First-principles data

β-sodium gallate(100) surface (atoms: as cut) was studied in band alignment in G0W0 (on r2SCAN's bands), where its ionisation energy by G0W0 equals 8.28 eV and its electron affinity by G0W0 equals 2.45 eV. Within r2SCAN, against HSE06's band edges, sodium at the zinc position (NaZn) in MgZnSi<sub>2</sub>As<sub>4</sub> (#82) is found to have a defect's acceptor level, above the valence-band top of 0.21 eV and a defect's deepest level, from the nearer band edge of 0.21 eV. Within r2SCAN, Pb<sub>16</sub>FeZr<sub>15</sub>O<sub>48</sub> (#1) is found to have a bulk modulus of 86 GPa. Within r2SCAN, Ag<sub>8</sub>Al<sub>8</sub>TeS<sub>15</sub> (#5) is found to have a density of 4.04 g/cm³, an energy above competing phases of 16 meV/atom and a cohesive energy of 3.94 eV/atom. Within r2SCAN, La<sub>2</sub>InTe(102) surface (#123) is found to have a surface energy of 0.62 J/m². CuGaTeSe (#9) was studied in r2SCAN, where its electronic permittivity by r2SCAN equals 10.79. YCuO<sub>3</sub> (#62) was studied in r2SCAN, where its volume equals 11.2 Å³ per atom. The (100) surface of ZrAuGa2 (P4/mmm) was studied in r2SCAN, where its surface energy equals 1.48 J/m². Within r2SCAN, the (102) surface of ZrCuSiAs (P4/nmm) is found to have a work function of 4.18 eV. Within r2SCAN, BaIn2F8 (C2/m) is found to have a depth of the self-trapped hole's level of 4.17 eV and a hole self-trapping energy of 1.886 eV. As measured, MgGa2O4 (spinel, Fd-3m) has a density of 5.298 g/cm³ (X-ray density). Within HSE06, MgGa2O4 (P4122) is found to have a calculated least direct gap of 4.90 eV, a calculated band gap with spin-orbit coupling of 4.76 eV, a density of 5.35 g/cm³ and an energy above competing phases of -42 meV/atom. Within r2SCAN, Bi<sub>15</sub>Sc<sub>16</sub>TcO<sub>48</sub> (#1) is found to have a largest atomic moment of 2.28 μB and a magnetisation of 0.04 T. As measured, Y7Rh3 (P63mc) has a band gap of 0 eV (hP20 (Fe3Th7 type), a metal, no gap). Within r2SCAN, Y<sub>7</sub>Rh<sub>3</sub> (#186) is found to have a calculated band gap of 0.00 eV. Ta<sub>2</sub>TeS<sub>3</sub> (#44) was studied in r2SCAN+rVV10, where its volume equals 21.6 Å³ per atom. Within r2SCAN+rVV10, Tl<sub>3</sub>AgTe<sub>2</sub>(010) surface (#14) is found to have a surface energy of 0.33 J/m². In the lab, PdSbSe (P213) shows a density of 8.09 g/cm³ (milotaite, calculated from X-ray cell). ullmannite-type PdSbSe was studied in r2SCAN, where its density equals 7.82 g/cm³, its energy above competing phases equals -71 meV/atom, its cohesive energy equals 3.49 eV/atom and its states at Fermi level equals 0.42 per eV per atom. Within r2SCAN, BaSm<sub>2</sub>Te<sub>4</sub>(201) surface (#62) (remark: perhaps lowered by a distortion) is found to have a surface energy of 0.55 J/m². Lu<sub>11</sub>Y<sub>12</sub>ZrO<sub>26</sub>(O<sub>2</sub>)<sub>11</sub> (#1) was studied in r2SCAN, where its density equals 7.12 g/cm³, its energy above competing phases equals 39 meV/atom and its cohesive energy equals 6.53 eV/atom. Within r2SCAN, a neutral chromium-site vacancy (VCr) in Y<sub>3</sub>Mg<sub>2</sub>CrS<sub>8</sub> (#166) (Cr-rich limit) is found to have a formation energy of 5.22 eV. Within r2SCAN, Sc<sub>3</sub>PtZn<sub>2</sub> (#164) is found to have a surface energy of the lowest termination of the easiest face of 1.19 J/m² and a work function of the lowest termination of the easiest face of 2.71 eV. A dilute Hg solute in ScZr5N6 (C2/m) was studied in r2SCAN, where its heat of solution of Hg equals 3.89 eV, its heat of solution of Hg at saturation equals 3.89 eV and its change of volume by one atom of Hg equals 4.5 Å³. ScRuSi (#189) was studied in r2SCAN+rVV10, where its volume equals 15.2 Å³ per atom. BiMgS<sub>2</sub>Br (#12) was studied in HSE06, where its calculated band gap equals 3.02 eV. Within r2SCAN+U, beta-Sr2CrO4 (Pna21) is found to have a density of 4.70 g/cm³ and an energy above competing phases of -13 meV/atom.